r2SCAN+rVV10 gives tetragonal (P42/nmc) Hf0.5Zr0.5O2 with Ga on 9.38% of the cation sites and P on 9.38% of the cation sites (stress-free, one quasi-random Hf13Zr13Ga3P3O64 cell) (remark: the tetragonal cell is distorted, and is tetragonal only on average) a Bader charge of Ga (average) of 2.02 e, a Bader charge of Hf (average) of 2.73 e, a Bader charge of Zr (average) of 2.69 e, a Bader charge of P (average) of 3.88 e and a Bader charge of O (average) of -1.38 e.
r2SCAN+rVV10 gives GaN:Mg,Ti (8.33 and 8.33 cat%, respectively), layered hexagonal structure with the layers fixed flat (εxx = εyy = +2% referred to the wurtzite phase's (0001) plane, one SQS realization, Ga₄₀Mg₄Ti₄N₄₈) a Bader charge of Ga (average) of 1.70 e, a Bader charge of Mg (average) of 1.70 e, a Bader charge of Ti (average) of 2.06 e and a Bader charge of N (average) of -1.73 e.